- amorphous lanthanum silicon oxide (La0.55Si0.45O1.725): r2SCAN+rVV10 (remark: a learned potential made the glass) density 4.84 g/cm³
- amorphous Ge16Te42Se29S13: r2SCAN+rVV10 (remark: a learned potential made the glass; this method failed its lab check; its conductivities tend to be low) AF thermal conductivity at 100 K 0.117 W m⁻¹ K⁻¹, AF thermal conductivity at 150 K 0.121 W m⁻¹ K⁻¹, AF thermal conductivity at 200 K 0.123 W m⁻¹ K⁻¹, AF thermal conductivity at 250 K 0.124 W m⁻¹ K⁻¹, AF thermal conductivity at 400 K 0.125 W m⁻¹ K⁻¹, AF thermal conductivity at 500 K 0.125 W m⁻¹ K⁻¹